Computed values

4H hexagonal metallic silver, started as P63/mmc by LDA (remark: doubtful) → Fermi-surface average of vF 13.54 10⁵ m/s
AuGaAlSb3 (#44) by SCAN → near-Fermi-level density of states (DOS, window half-width ≈ 0.2 eV) 0.364 states/eV per atom
Ge5SSe2Te2 (#8), -3% biaxial strain in the (001) plane by PBEsol → longest center-to-vertex distance in the Ge coordination polyhedron 3.074 angstrom, strain along the (001) plane normal 4.099 %
MgBi2CrO6 (#146) by PBE+U → atomic volume 13 Å³/atom